When the gas-phase ligand exchange Co(Me-amd)2 + AlH3 → CoH(Me-amd) + AlH2(Me-amd) (Me-amd: N,N'-dimethylacetamidinate) is calculated with ωB97X-D3(BJ), the Co-H distance (new bond, first product) is 1.59 Å, the Mayer bond index for the Co-H bond formed in the first product is 0.96, the Hirshfeld charge of Co in the first product is 0.35 e, the d(Al–N) of the new bond in the second product is 1.93 Å, the Mayer bond index for the Al-N bond formed in the second product is 1.31 and the Al Hirshfeld charge (product 2) is 0.39 e.